Calculated properties

Compound & Symmetry & Case & Theory & Result \\
\hline
monoclinic ordered Hf₀.₇₅Zr₀.₂₅S₁.₂₅Se₀.₇₅ & Cm & neutral Se-on-S antisite (site 2 of 5), 24-atom cell, from the pure elements & PBE+D3(BJ) & ΔEf 0.55 eV \\
CrNi2S4 & Fd-3m & - & GGA-PBEsol & formation energy from the elements -0.47 eV/atom \\